Computed values

At the TM level, CsAlAsH in P3m1 (+0.8% biaxial strain in the (0001) plane) shows a direction-averaged hole mass mh (harmonic mean) of 1.131 m₀, a strain energy Es of 0.793 meV per atom and an avg. in-plane stress (+ = tension) of 0.685 GPa. According to HISS, monoclinic C14H18Ag2Cl4N2 in No. 12 (-1.5% (001) biaxial strain) (remark: doubtful) has a direction-averaged hole mass mh (harmonic mean) of 2.555 m₀. According to r2SCAN, CuAs2O6 in P-1 (remark: doubtful) has a direction-averaged hole mass mh (harmonic mean) of 2.836 m₀. According to N12, orthorhombic Zr2LaNaO6 in No. 31 (remark: doubtful) has a direction-averaged hole mass mh (harmonic mean) of 2.752 m₀. According to PBEsol, ZnHfS3 in R-3 (at 6 GPa) has a direction-averaged hole mass mh (harmonic mean) of 0.511 m₀. According to PBEsol, BaCaSeTe in R3m has a direction-averaged hole mass mh (harmonic mean) of 0.405 m₀. At the PBEsol level, monoclinic TiSrN2O8 in No. 15 (-1.2% (100) biaxial strain) shows a direction-averaged hole mass mh (harmonic mean) of 1.477 m₀, a strain energy Es of 2.146 meV per atom and an avg. in-plane stress (+ = tension) of -2.125 GPa. At the SCAN+rVV10 level, rhombohedral InYS2 in No. 166 shows a direction-averaged hole mass mh (harmonic mean) of 0.310 m₀. According to LMBJ, hexagonal ScRbS2 in No. 194 has a direction-averaged hole mass mh (harmonic mean) of 0.772 m₀. At the HISS+SOC level, tetragonal GaAsS4 in No. 82 (remark: doubtful) shows a direction-averaged hole mass mh (harmonic mean) of 0.633 m₀. According to HSE06+D3, orthorhombic Br in No. 64 (remark: doubtful) has a direction-averaged hole mass mh (harmonic mean) of 2.765 m₀. According to r2SCAN, trigonal Ta2SrO6 in No. 162 (+2.4% biaxial strain in (10-10), no Poisson relaxation) (remark: doubtful) has a direction-averaged hole mass mh (harmonic mean) of 4.371 m₀. At the HSE06+D3(BJ) level, monoclinic C18H8N4S2 in No. 12 (remark: doubtful) shows a direction-averaged hole mass mh (harmonic mean) of 1.682 m₀. According to r2SCAN+rVV10, rhombohedral COS in No. 160 has a direction-averaged hole mass mh (harmonic mean) of 3.402 m₀. According to r2SCAN, GeS2 in Ibam has a direction-averaged hole mass mh (harmonic mean) of 2.018 m₀. According to HLE17, Sn2Te5 in C2/m has a direction-averaged hole mass mh (harmonic mean) of 0.172 m₀.